First-principles data

monoclinic ZrO2 [P21/c], Ga on Zr's site next to interstitial F, charge -1, spin 1/2, about C1 symmetry, nucleus: Zr with 8 O at 2.05 to 2.36 Å, 2.22 Å from the atom with the most spin by PBEsol on HSE06 geometries (remark: this charge is never the stable one; the isotropic part lacks core polarization) => ⁹¹Zr anisotropic hyperfine coupling constant b (A∥ = a + 2b) 0.36 MHz